Computed values

[mBEEF] CsNaC2 (space group Pbcm), N-for-C substitution (5-fold site), 1 in 16: total spin moment per cell = 0.995 Bohr magnetons, maximum site-projected spin moment = 0.115 Bohr magnetons
[SCAN+rVV10] K2MgCl2I2 (space group I4/mmm), S-for-Cl substitution, 1 in 10: total spin moment per cell = 0.999 Bohr magnetons, maximum site-projected spin moment = 0.459 Bohr magnetons